Calculated properties

At the SevenNet-l3i5 (machine-learned potential) level, Li2CdSiS2Se2 (Fmm2) shows a volume per atom of 22.9 A^3/atom.